Calculated properties

* amorphous SiO2 with 4.1 OH per nm², MoCl5 adsorbed on a full inhibitor layer of butylphosphonic acid (bound by BuPO3H2 + OH* → PC4H10O3* + H2O; 3.4 per nm²), less one molecule per cell,, 1.45 nm² cell: transition-state theory on optB88-vdW//r2SCAN+rVV10 (remark: not checked against measurements; one patch of a glass that a learned potential made; the slab has a lower form; with estimated vibrations) Arrhenius activation energy of molecular desorption at 400 °C 1.81 eV, log10 of the rate constant for non-dissociative desorption in s⁻¹ at 250 °C 0.1, log10 of the rate constant for non-dissociative desorption in s⁻¹ at 400 °C 4.0, log10 of the rate constant for non-dissociative desorption in s⁻¹ at 550 °C 6.5
* a-Si3N4 with 4.3 NH2/nm² and 4.3 NH/nm², Mo(CO)6 adsorbed on a full inhibitor layer of butyltrihydroxysilane (bound by Si(nBu)(OH)3 + NH2* → SiC4H11O3* + NH3; 3.4 per nm²), less one molecule per cell,, surface cell area 1.16 nm²: transition-state theory on HSE06-D3(BJ)//r2SCAN+rVV10 (remark: not checked against measurements; one patch of a glass that a learned potential made; the reference layer relaxed to a lower form; the slab has a lower form; with estimated vibrations) Arrhenius activation energy of molecular desorption at 250 °C 0.75 eV, log10 of the rate constant for non-dissociative desorption in s⁻¹ at 150 °C 7.4, log10 of the rate constant for non-dissociative desorption in s⁻¹ at 250 °C 9.2, log10 of the rate constant for non-dissociative desorption in s⁻¹ at 350 °C 10.3
* bare W(110) surface, bis(cyclopentadienyl)dimethylhafnium adsorbed on a full inhibitor layer of trimethoxy(propyl)silane (bound by Si(nPr)(OMe)3 → SiC5H13O2* + CH2O* + ½ H2; 2.0 per nm²), less one molecule per cell,, surface cell area 1.48 nm²: transition-state theory on r2SCAN+rVV10 (remark: not checked against measurements; the reference layer relaxed to a lower form; with estimated vibrations) Arrhenius activation energy of molecular desorption at 250 °C 2.05 eV, log10 of the frequency factor for molecular desorption in s⁻¹ at 250 °C 20.9, log10 of the rate constant for non-dissociative desorption in s⁻¹ at 150 °C -3.6, log10 of the rate constant for non-dissociative desorption in s⁻¹ at 250 °C 1.1, log10 of the rate constant for non-dissociative desorption in s⁻¹ at 350 °C 4.3
* bare Mo(110) surface, bis(acetylacetonato)dioxomolybdenum adsorbed on a full inhibitor layer of acetic acid (bound by AcOH → C2H3O* + O* + ½ H2; 3.9 per nm²), less one molecule per cell,, surface cell area 1.54 nm²: transition-state theory on rev-vdW-DF2//r2SCAN+rVV10 (remark: not checked against measurements; with estimated vibrations) Arrhenius activation energy of molecular desorption at 250 °C 2.99 eV, log10 of the rate constant for non-dissociative desorption in s⁻¹ at 150 °C -13.5, log10 of the rate constant for non-dissociative desorption in s⁻¹ at 250 °C -6.6, log10 of the rate constant for non-dissociative desorption in s⁻¹ at 350 °C -2.0
* bare Ru(0001), HfCl4 adsorbed on a full inhibitor layer of butanal (bound by butanal → C4H7O* + ½ H2; 3.8 per nm²), 1.57 nm² cell: transition-state theory on r2SCAN+rVV10 (remark: not checked against measurements; it binds more strongly between the inhibitors; with estimated vibrations) Arrhenius activation energy of molecular desorption at 250 °C 0.37 eV, log10 of the frequency factor for molecular desorption in s⁻¹ at 250 °C 16.5, log10 of the rate constant for non-dissociative desorption in s⁻¹ at 150 °C 12.1, log10 of the rate constant for non-dissociative desorption in s⁻¹ at 250 °C 12.9
* amorphous Al2O3 with 7.2 OH per nm², bis(cyclopentadienyl)dihydridomolybdenum adsorbed on a full inhibitor layer of aniline (bound by aniline + OH* → C6H6N* + H2O; 4.5 per nm²), less one molecule per cell,, 1.11 nm² cell: transition-state theory on optB88-vdW//r2SCAN+rVV10 (remark: not checked against measurements; one patch of a glass that a learned potential made; the slab has a lower form; with estimated vibrations) Arrhenius activation energy of molecular desorption at 250 °C 0.71 eV, log10 of the rate constant for non-dissociative desorption in s⁻¹ at 150 °C 8.5, log10 of the rate constant for non-dissociative desorption in s⁻¹ at 250 °C 10.2, log10 of the rate constant for non-dissociative desorption in s⁻¹ at 350 °C 11.3
* clean TiN(100) surface, MoCl5 adsorbed on a full inhibitor layer of benzotriazole (bound by benzotriazole → C6H4N3* + ½ H2; 5.0 per nm²), less one molecule per cell,, surface cell area 1.78 nm²: transition-state theory on optB88-vdW//r2SCAN+rVV10 (remark: not checked against measurements; it binds more strongly between the inhibitors; its electronic state is in doubt; the adsorbed precursor is ionized, so this holds only at about one per cell; with estimated vibrations) Arrhenius activation energy of molecular desorption at 400 °C 0.99 eV, log10 of the rate constant for non-dissociative desorption in s⁻¹ at 250 °C 7.3, log10 of the rate constant for non-dissociative desorption in s⁻¹ at 400 °C 9.5, log10 of the rate constant for non-dissociative desorption in s⁻¹ at 550 °C 10.8
* amorphous Ta2O5 film surface with an areal OH density of 4.7/nm², butylphosphonic acid adsorbed, surface cell area 1.27 nm²: transition-state theory on optB88-vdW//r2SCAN+rVV10 (remark: not checked against measurements; one patch of a glass that a learned potential made; the slab has a lower form) Arrhenius activation energy of molecular desorption at 250 °C 2.19 eV, log10 of the rate constant for non-dissociative desorption in s⁻¹ at 150 °C -5.0, log10 of the rate constant for non-dissociative desorption in s⁻¹ at 250 °C 0.0, log10 of the rate constant for non-dissociative desorption in s⁻¹ at 350 °C 3.3, log10 of the rate constant for non-dissociative desorption in s⁻¹ at 450 °C 5.8